According to AM05, the (0 1 0) facet of orthorhombic Co2La2Mg (Immm, orthorhombic) (film 8.6 angstroms in thickness) has a DOS within ~0.2 eV of E_F of 1.195 states/eV per atom.
According to HSE06, a (100) film of CoScZr2 (≈9-Å-thick layer with the outermost Co substituted by Fe, indices in the ordered crystal's lattice basis) has a DOS within ~0.2 eV of E_F of 0.554 states/eV per atom, a spin polarization around the Fermi energy of -11.00 % and a largest local magnetic moment (spin contribution) of 2.516 Bohr magnetons.
At the LDA level, the (10-10) facet of hexagonal SiTi2 (P-62m, hexagonal) (film 17.7 angstroms in thickness) shows a DOS within ~0.2 eV of E_F of 0.860 states/eV per atom.
According to PBEsol, the (010) surface of Hf2CuGe2 (C2/m) (5.7 Å film) has a DOS within ~0.2 eV of E_F of 0.852 states/eV per atom.
At the r2SCAN level, the (0 1 0) facet of monoclinic Ba2BiCu2S5 (C2/m, monoclinic) (film 4.0 angstroms in thickness) shows a DOS within ~0.2 eV of E_F of 0.502 states/eV per atom.
According to LDA, the (1 0 0) facet of tetragonal CeCu2Si2 (I4/mmm, tetragonal) (film 6.0 angstroms in thickness) has a DOS within ~0.2 eV of E_F of 2.766 states/eV per atom.
According to PBEsol, the (11-20) facet of rhombohedral Cr2NRh (R3m, rhombohedral) (film 6.7 angstroms in thickness) (remark: doubtful) has a DOS within ~0.2 eV of E_F of 1.087 states/eV per atom, a spin polarization around the Fermi energy of 11.39 % and a largest local magnetic moment (spin contribution) of 1.609 Bohr magnetons.
At the r2SCAN level, the (10-11) facet of hexagonal MnSn (P6/mmm, hexagonal) (film 10.6 angstroms in thickness) shows a DOS within ~0.2 eV of E_F of 0.560 states/eV per atom, a spin polarization around the Fermi energy of -17.82 % and a largest local magnetic moment (spin contribution) of 4.085 Bohr magnetons.
According to HISS, the (0 0 1) facet of orthorhombic Ir6Mg5Ti (Immm, orthorhombic) (film 6.5 angstroms in thickness) has a DOS within ~0.2 eV of E_F of 0.474 states/eV per atom.
According to PBEsol, the (11-20) facet of rhombohedral BaGaPd2 (R-3m, rhombohedral) (film 8.8 angstroms in thickness) (remark: doubtful) has a DOS within ~0.2 eV of E_F of 0.529 states/eV per atom.
According to TM, the (1 0 1) facet of tetragonal Al3Ni2Rh (P4/mmm, tetragonal) (film 13.8 angstroms in thickness) has a DOS within ~0.2 eV of E_F of 0.452 states/eV per atom.
According to SOGGA, the (1 1 0) facet of cubic CrNb3 (Fm-3m, cubic) (film 6.7 angstroms in thickness) (remark: doubtful) has a DOS within ~0.2 eV of E_F of 1.283 states/eV per atom.